We ran r2SCAN + spin-orbit coupling on hole transport in GeK₂O₆U (P4₂/m) and found that its thermopower S with 1e+18 carriers/cm³ at 600 K is 741 μV/K, its thermopower S with 1e+19 carriers/cm³ at 600 K is 543 μV/K, its thermopower S with 1e+20 carriers/cm³ at 600 K is 345 μV/K and its thermopower S with 1e+21 carriers/cm³ at 600 K is 155 μV/K.

When electrons in AlB2-type MgB2 (P6/mmm) is calculated with HSE06 + spin-orbit coupling, the thermopower S with 1e+18 carriers/cm³ at 900 K is 8 μV/K, the thermopower S with 1e+19 carriers/cm³ at 900 K is 8 μV/K, the thermopower S with 1e+20 carriers/cm³ at 900 K is 8 μV/K and the thermopower S with 1e+21 carriers/cm³ at 900 K is 8 μV/K.

We ran r2SCAN on SeTeZn₂ (P-4m2) and found that its average total dielectric constant (electronic + ionic) is 10.0, its mean polar optical phonon energy is 28 meV and its average phonon energy is 18 meV.

We ran r2SCAN on Ag₄S₅Te (I4/m) and found that its one-dimensional r.m.s. amplitude of vibration of silver atoms at 0 K is 0.046 Å, its one-dimensional r.m.s. amplitude of vibration of tellurium atoms at 0 K is 0.037 Å and its one-dimensional r.m.s. amplitude of vibration of sulfur atoms at 0 K is 0.062 Å.

When O₈RbS₂V (R-3) (at 300 kelvin) is calculated with r2SCAN+U, the a-axis lattice thermal conductivity of a single 100 nm grain is 2.5 W/mK, the lattice thermal conductivity along the b axis within a single 100 nm grain is 2.5 W/mK and the single-grain lattice thermal conductivity κ_l (c axis, 100 nm grain) is 0.76 W/mK.

We ran r2SCAN+rVV10 on CaSb₂SrZn (Cmc2₁) (at 300 kelvin) and found that its a-axis lattice thermal conductivity of a single 100 nm grain is 1.9 W/mK, its lattice thermal conductivity along the b axis within a single 100 nm grain is 1.3 W/mK and its single-grain lattice thermal conductivity κ_l (c axis, 100 nm grain) is 1.1 W/mK.

When luberoite (Pt₅Se₄) is calculated with PBEsol, the electrical resistivity at 300 K is 22.0 micro-ohm cm.

When Cs₂P₂S₆ (Immm) is calculated with r2SCAN and r2SCAN+rVV10, the high-frequency dielectric constant ε_∞ is 3.64, the ionic contribution to the dielectric constant is 1.71, the index of refraction (n) is 1.91, the n_max − n_min is 0.212, the normal-incidence reflectance below the band gap is 0.097 and the α_el is 32.8 Å³ per formula unit.

When hole transport in GaInSe₄Zn (I-4) is calculated with r2SCAN + spin-orbit coupling, the thermopower S with 1e+18 carriers/cm³ at 600 K is 629 μV/K, the thermopower S with 1e+19 carriers/cm³ at 600 K is 432 μV/K, the thermopower S with 1e+20 carriers/cm³ at 600 K is 245 μV/K and the thermopower S with 1e+21 carriers/cm³ at 600 K is 104 μV/K.

When Ba₂MoO₅ (Pna2₁) (at 600 kelvin) is calculated with r2SCAN, the a-axis lattice thermal conductivity of a single 100 nm grain is 0.81 W/mK, the lattice thermal conductivity along the b axis within a single 100 nm grain is 0.84 W/mK and the single-grain lattice thermal conductivity κ_l (c axis, 100 nm grain) is 1.2 W/mK.

We ran r2SCAN on Li₄N₃Ta (Ibca) (at 300 kelvin) and found that its Λ_median of heat-carrying phonons is 52 nm, its median group velocity of heat-carrying phonons is 3.3 km s⁻¹ and its median lifetime of the phonons responsible for heat conduction is 15 ps.

We ran r2SCAN + spin-orbit coupling on BeP2 (C2/c) (remark: The undoped crystal's own electrons and holes change the coefficient by 10 μV/K or more up to 10¹⁸ per cm³ at 900 K, and the second set's often at heavier doping and lower temperature too. Those values hang on the gap, and on giving electrons and holes the same relaxation time. r2SCAN usually makes a gap too narrow. HSE06 gives these bands a gap of 1.53 eV) and found that its undoped electrical conductivity over relaxation time along the best-conducting direction at 600 K is 0.00041 ×10¹⁸ per Ω m s, its undoped electrical conductivity over relaxation time along the best-conducting direction at 900 K is 0.023 ×10¹⁸ per Ω m s, its undoped conductivity-to-relaxation-time ratio in the second most conductive principal direction at 600 K is 0.00041 ×10¹⁸ per Ω m s, its undoped conductivity-to-relaxation-time ratio in the second most conductive principal direction at 900 K is 0.023 ×10¹⁸ per Ω m s, its intrinsic conductivity per relaxation time σ/τ at 600 K along the least conductive axis is 0.00039 ×10¹⁸ per Ω m s and its intrinsic conductivity per relaxation time σ/τ at 900 K along the least conductive axis is 0.021 ×10¹⁸ per Ω m s.

We ran r2SCAN and r2SCAN+rVV10 on Ba₂BiInSe₅ (Cmc2₁) and found that its frequency of the highest polar LO mode is 238 cm^-1.

When conduction electrons in AgAsSr (P6₃/mmc) is calculated with HSE06 + spin-orbit coupling, the maximum PF/τ at 300 K is 6.9 ×10¹⁰ W/(m K² s), the maximum PF/τ at 600 K is 27 ×10¹⁰ W/(m K² s) and the maximum PF/τ at 900 K is 62 ×10¹⁰ W/(m K² s).

We ran r2SCAN + spin-orbit coupling on holes in Pr2O2S (P-3m1) and found that its thermopower S with 1e+18 carriers/cm³ at 600 K is 683 μV/K, its thermopower S with 1e+19 carriers/cm³ at 600 K is 485 μV/K, its thermopower S with 1e+20 carriers/cm³ at 600 K is 293 μV/K and its thermopower S with 1e+21 carriers/cm³ at 600 K is 125 μV/K.

When Ag₂Y (I4/mmm) is calculated with r2SCAN, the pressure shift rate of the highest-frequency vibrational mode is 3.6 cm-1/GPa, the Grüneisen constant of the highest-frequency vibration is 1.75, the minimum mode Grüneisen parameter for frequencies at or above 50 cm-1 is 1.6 and the bulk modulus B is 82 GPa.

When CaNi₃O₁₄P₄ (P2₁/c) is calculated with r2SCAN+U, the ω_max is 1232 cm^-1, the zone-center wavenumber ν_LO of the highest longitudinal mode is 1232 cm^-1, the average phonon frequency is 494 cm^-1, the Debye temperature Θ_D based on the mean phonon frequency ⟨ω⟩ is 947 K, the width of the widest forbidden frequency range between phonon bands is 169 cm^-1 and the energy of zero-point lattice vibrations is 91.8 meV per atom.

When hole transport in MgO₄Se (Cmcm) is calculated with HSE06 + spin-orbit coupling, the thermopower S with 1e+18 carriers/cm³ at 300 K is 653 μV/K, the thermopower S with 1e+19 carriers/cm³ at 300 K is 456 μV/K, the thermopower S with 1e+20 carriers/cm³ at 300 K is 266 μV/K and the thermopower S with 1e+21 carriers/cm³ at 300 K is 129 μV/K.

When BaO₁₃Ti₆ (P-1) is calculated with r2SCAN, the α_a (300 K) is 10.4 10⁻⁶/K, the α_b (300 K) is 7.4 10⁻⁶/K and the lattice thermal expansion coefficient (1/c)(dc/dT) at 300 K is 8.7 10⁻⁶/K.

We ran r2SCAN + spin-orbit coupling on holes in MgZnSe2 (Pna21) and found that its thermopower S with 1e+18 carriers/cm³ at 300 K is 553 μV/K, its thermopower S with 1e+19 carriers/cm³ at 300 K is 356 μV/K, its thermopower S with 1e+20 carriers/cm³ at 300 K is 171 μV/K and its thermopower S with 1e+21 carriers/cm³ at 300 K is 51 μV/K.

We ran r2SCAN+U on O₉Sc₄V₂ (P-3c1) and found that its ω_max is 705 cm^-1, its average phonon frequency is 361 cm^-1, its Debye temperature Θ_D based on the mean phonon frequency ⟨ω⟩ is 693 K, its width of the widest forbidden frequency range between phonon bands is 0 cm^-1, its energy of zero-point lattice vibrations is 67.1 meV per atom and its constant-volume specific heat (Cv, 298 K) is 0.676 J/(g K).

When hole transport in kesterite Cu₂GeTe₄Zn is calculated with r2SCAN + spin-orbit coupling (remark: The undoped crystal's own electrons and holes change the coefficient by 10 μV/K or more up to 10²⁰ per cm³ at 300 K, up to 10²⁰ at 600 K and up to 10²⁰ at 900 K, and the second set's often at heavier doping and lower temperature too. Those values, of which some even have their sign reversed, hang on the overlap, and on giving electrons and holes the same relaxation time. r2SCAN can close a real gap. HSE06 gives these bands a gap of 0.37 eV), the maximum PF/τ at 300 K is 4.9 ×10¹⁰ W/(m K² s), the maximum PF/τ at 600 K is 19 ×10¹⁰ W/(m K² s) and the maximum PF/τ at 900 K is 38 ×10¹⁰ W/(m K² s).

We ran HSE06 + spin-orbit coupling on hole transport in AgBaLaS₃ (Cmcm) and found that its thermopower S with 1e+18 carriers/cm³ at 300 K is 553 μV/K, its thermopower S with 1e+19 carriers/cm³ at 300 K is 361 μV/K, its thermopower S with 1e+20 carriers/cm³ at 300 K is 197 μV/K and its thermopower S with 1e+21 carriers/cm³ at 300 K is 68 μV/K.

When Mg31ZnO32 (Pm-3m) is calculated with r2SCAN, the average vibrational frequency of the magnesium atoms is 352 cm^-1, the average vibrational frequency of the zinc atoms is 185 cm^-1 and the average vibrational frequency of the oxygen atoms is 449 cm^-1.